Crystal, System, Method, Remark, Zinc-67 quadrupolar coupling C_Q [MHz], EFG asymmetry parameter η
amorphous InGaZnO4 of low density (5.53 g/cm³), "Zn atom (bonded to 4 O; 3.65 Å from the defect) at interstitial H (charge -1; as a hydroxyl; nearest metals Zn at 2.4 Å, Zn at 2.6 Å, In at 2.8 Å, Zn at 3.2 Å and In at 3.3 Å)", r2SCAN meta-GGA, "such values missed their lab check; a learned potential made the glass; metals trap two of the electrons, and in HSE06 such forms are almost never as stable as charge +1", -15.0, 0.14